Computed values

At the r2SCAN meta-GGA level, Ti3AlC2 (space group P63/mmc) shows a net magnetic moment of 0.00 μB/atom.

According to r2SCAN meta-GGA, Cs1 S2 Tb1 (space group P63/mmc) (remark: 4f moments left out) has a net magnetic moment of 0.00 μB/atom.